Calculated properties

Calculations on a surface Ir atom (bonded to 9 Ir, and to O of the adsorbate; 0.1 Å above the adsorbate-free surface's top heavy atom; one of 2 alike) beside intact adsorbed OH on pristine Ir(111) (surface coverage 0.98 nm⁻²) with PBEsol ΔSCF on r2SCAN+rVV10 geometries yield a core-level Ir 4f7/2 binding energy (from the Fermi level, calibrated to one measured line) of 60.63 eV and a core-level Ir 4f7/2 binding-energy shift (relative to the substrate's own line) of -0.18 eV.